Simulation summary

We ran HSE06 on a Co-on-La substitution in A-lanthanum oxide (μ_tot(q = +3) = 5 μB, μ_tot(q = +2) = 6 μB) (remark: the same atoms are lower as another defect; may be a broken-symmetry spin state; the spin is unsure; the host also self-traps holes; such energies were too low in their lab check) and found that its E_opt (vertical), hole photoionization to the valence band from charge +3 is 1.67 eV.
We ran HISS on an Ag-on-In substitution in bixbyite indium oxide [Ia-3, No. 206] (In site, CN = 6 (O), d_avg = 2.18 Å, M = 0 μB (q = +2), 1 μB (q = +1)) (remark: a lower electronic state was found; the host also self-traps holes; such values missed their lab check) and found that its E_opt (vertical), hole photoionization to the valence band from charge +2 is 1.84 eV.
We ran r²SCAN on a pair made of a Bi substitutional and F at an interstitial site in c-silicon (μ_tot(q = +2) = 0 μB, μ_tot(q = +1) = 1 μB) (remark: one charge is never the lowest (negative U); the pair isn't bound at some charges; such energies were too low in their lab check) and found that its vertical absorption energy for exciting an electron from the defect at charge +1 to the conduction band is 0.40 eV and its vertical emission energy for radiative hole capture at charge state +1 is 0.38 eV.
We ran r²SCAN on a Co-on-Ti substitution in rutile titanium dioxide (μ_tot(q = +1) = 2 μB, μ_tot(q = 0) = 1 μB) (remark: one charge is never the lowest (negative U); the same atoms are lower as another defect; one charge would lose its carrier to a band; depends on the cell's size; the host also self-traps holes; such energies were too low in their lab check) and found that its E_opt (vertical), hole photoionization to the valence band from charge +1 is 0.57 eV.